Simulation summary

According to HSE06, TlMoBr6 (P-1, triclinic) has a maximum absolute local magnetic moment on Mo (atomic-sphere integration) of 2.10 μB.
At the r2SCAN+rVV10 shifted to the HSE06 gap level, Cu2Al2Te3S (C2, monoclinic) shows a calculated E_onset − Eg of 0.25 eV, a direct optical absorption onset E_onset at 10 μm⁻¹ of 3.12 eV, a direct optical absorption coefficient α at λ = 589 nm of 0.22 per μm and a photovoltaic efficiency limit of a 0.5 μm film from direct optical transitions of 14.4 %.
At the r2SCAN+U+rVV10 level, CuSn(NH3)2(OH)6 (P-1, triclinic) shows a highest spin moment in any atom-centred sphere of 0.70 μB.
According to r2SCAN, Sr2Zn (I4/mmm, tetragonal) has an average atomic basin volume of strontium from Bader analysis of 30.5 Å^3 and an average atomic basin volume of zinc from Bader analysis of 51.1 Å^3.
According to r2SCAN, Sc5Si2S2 (Cmce, orthorhombic) (remark: metallic, and in good metals electrons carry most of the heat) has a Pugh's ductility index (B/G) of 1.73, a speed of longitudinal sound waves of 6.88 km s⁻¹, a shear-wave speed cs of 3.93 km s⁻¹, a Debye-averaged speed of sound of 4.36 km s⁻¹, a T_Debye of 495 K and a κL,min of 1.2 W m-1 K-1.
At the r2SCAN level, Mn2Pd8Zn (C2/m, monoclinic) shows a Mn-3d N(EF) per eV per Mn atom of 0.12, a Pd-4d N(EF) per eV per Pd atom of 0.51 and a Zn-3d N(EF) per eV per Zn atom of 0.005.
At the r2SCAN level, MgPt4 (I4/m) shows a cohesive energy per atom with spin-orbit coupling (SOC) of 4.87 eV atom⁻¹.
At the r2SCAN+rVV10 shifted to the HSE06 gap level, K4La3NpTe8 (R-3m, rhombohedral) shows a n∞ of 2.45, an optical dielectric constant of 6.00, a 589 nm refractive index of 2.80, a birefringence in the long-wavelength limit of 0.205, a birefringence (λ = 589 nm) of 0.439 and a direct optical absorption onset E_onset at 1 μm⁻¹ of 1.93 eV.
According to r2SCAN, Sr2Mg4Zn3Ga (P-4m2, tetragonal) has a mean Bader charge on strontium atoms of 1.34 e, a mean Bader charge on magnesium atoms of 1.24 e, a mean Bader charge on zinc atoms of -1.98 e and a mean Bader charge on gallium atoms of -1.73 e.
According to r2SCAN+U+rVV10, Cs2TlWCl6 (Fm-3m, cubic) has a first-neighbor distance r(W–Cl) of 2.46 Å, a first-neighbor distance r(Tl–Cl) of 2.98 Å and a first-neighbor distance r(Cs–Cl) of 3.85 Å.
According to r2SCAN, NaY(CO3)2 (sodium yttrium carbonate) (C2/c, monoclinic) has a carbon electric field gradient (Vzz) of 3.03 ×10²¹ V/m² and an asymmetry parameter η of the C EFG tensor of 0.29.
At the r2SCAN level, CaYIr (F-43m) shows a reflectivity for light of wavelength 450 nm of 36 %, a reflectivity for light of wavelength 550 nm of 43 %, a reflectivity for light of wavelength 633 nm of 62 % and a reflectivity for light of wavelength 650 nm of 64 %.